formula  space group  case  method  remark  result  measured
monoclinic Al$_{2}$Ga$_{2}$N$_{5}$Sc  C2  -  MACE-MPA-0 (machine-learned potential)  -  v$_{t}$ (polycrystal) 4.401 km/s; elastic Debye temperature θ$_{D}$ 641.6 K  -
D022-Ni$_{3}$Ti  -  -  TPSS  doubtful: it includes the strain energy of another functional's geometry  heat of formation -0.43 eV/atom  Ni3Ti (P63/mmc): formation enthalpy -140.16 kJ/mol (298 K)
trigonal As$_{2}$Bi$_{2}$Hf$_{3}$Ti  P$\bar{3}$m1  ordering with P$\bar{3}$m1 symmetry, 50% of pairs unlike  r²SCAN+SOC  doubtful: it includes the strain energy of another functional's geometry  heat of formation -0.71 eV/atom  -
InGa3AlSb5  Cm  +3% uniaxial strain along [1-100]  LDA  -  atomic volume 29.8 A^3/atom  -
cubic manganese hexafluorotitanate  Fm$\bar{3}$m  -1.5% biaxial strain parallel to (111), zero out-of-plane strain  PBEsol  doubtful  computed electronic band gap 0.88 eV  -
SrCu4Sn2  I4/mcm  +1.2% biaxial strain in the (001) plane  r2SCAN  -  density of states N(E) averaged over approximately E$_{F}$ ± 0.4 eV 0.288 states/eV per atom; average in-plane stress (tensile positive) 1.800 GPa  -
rhombohedral Al$_{2}$CNOSc  R$\bar{3}$m  -  MACE-MPA-0 (machine-learned potential)  -  heat of formation -1.70 eV/atom  -
trigonal Ni$_{6}$PdSi$_{4}$  P3m1  -  r2SCAN  -  density of states N(E) averaged over approximately E$_{F}$ ± 0.4 eV 0.479 states/eV per atom  -
orthorhombic As$_{2}$CsMg$_{3}$PZn  Pmm2  -1.5% biaxial strain parallel to (010), zero out-of-plane strain  r2SCAN  -  onset of the high-absorption region (α ≥ 10/μm) 2.768 eV; reflectivity R(λ = 589 nm) 27.21 %; refractive index n (λ = 589 nm) 3.175; extinction coefficient k at 589 nm 0.131; refractive index n (λ = 193 nm) 1.223; extinction coefficient k at 193 nm 2.124  -
AuH4WNTe4  I-4  on the lattice of AgH4WNTe4  TPSSh  -  computed electronic band gap 0.97 eV  -
tetragonal Ag$_{4}$MgPd$_{4}$  I4/mmm  (110)-plane biaxial strain: +3%  r2SCAN  -  lattice parameter a 8.353 Å; unit-cell parameter c 4.214 Å; crystal density 9.984 g/cc; mean nearest-neighbor separation 2.775 Å; d$_{min}$(Ag–first shell) 2.773 Å; distance from silver to the furthest atom in its first coordination sphere 2.945 Å  -
tetragonal Fe$_{2}$La$_{3}$N$_{6}$  I4/mmm  -  r2SCAN  -  net magnetization 0.60 μB/atom  -
trigonal CoRh  P$\bar{3}$m1  -  PBEsol  -  heat of formation 0.07 eV/atom  -
orthorhombic Fe$_{3}$Hf$_{4}$Pt  Pmmm  ferromagnetically ordered  r2SCAN  -  heat of formation -0.41 eV/atom  -
hexagonal NiSn$_{2}$U$_{2}$Zn  P$\bar{6}$m2  (0001)-plane biaxial strain: +3%  WC  -  net magnetization 0.89 μB/atom  -
cubic SiW  P2$_{1}$3  -  r2SCAN  -  density of states N(E) averaged over approximately E$_{F}$ ± 0.2 eV 0.543 states/eV per atom  -
monoclinic BCl$_{5}$GeH$_{3}$PSi  P2$_{1}$/m  P = 1 GPa  r²SCAN+rVV10  -  average electron effective mass 1.80 m0  -
ferroelectric LiNbO3  R3c  +6.75% shear strain between [0001] and [11-20]  LDA  -  computed lowest direct band-gap energy E$_{dir}$ 3.492 eV  unstrained LiNbO3 (R3c): smallest direct gap 3.9 eV (single crystal, 298 K, direct transition)
rhombohedral Fe$_{3}$VZr$_{2}$  R$\bar{3}$m  up-up-down spin configuration  WC  -  net magnetization 0.00 μB/atom  -
orthorhombic AlGaHf$_{2}$In$_{2}$Ti$_{2}$  Pmm2  -  HSE06  -  density of states N(E) averaged over approximately E$_{F}$ ± 0.4 eV 0.497 states/eV per atom  -
orthorhombic Ni$_{5}$Zn  Cmmm  -  SevenNet-0 (machine-learned potential)  -  atomic volume 11.2 A^3/atom  -
tetragonal AlSr$_{3}$  P4/mmm  -  r²SCAN+D3(BJ)  -  density of states N(E) averaged over approximately E$_{F}$ ± 0.2 eV 0.878 states/eV per atom; avg. Fermi velocity v$_{F}$ 3.786 10⁵ m/s  -
monoclinic Cu$_{2}$Ti$_{2}$VZr$_{3}$  C2  -  PBEsol  -  atomic volume 16.7 A^3/atom  -
orthorhombic C$_{10}$H$_{10}$Ru  Pnma  sheared by +3% between the [100] and [001] axes  rVV10  -  average electron effective mass 1.30 m0  -